First-principles data

| Formula | Symmetry | Theory | Remark | Highest zone-center phonon frequency [cm-1] |
|---|---|---|---|---|
| Co3Cu3Ni2 | P-6m2 | PET-OMat-S (machine-learned potential) | without LO-TO splitting | 312 |